DFT results

At the PET-OMat-S (machine-learned potential) level, the (11-20) surface of RuRh2Pd (R-3m) (8.0 Å film) shows an E_surf of 2.2 J/m2.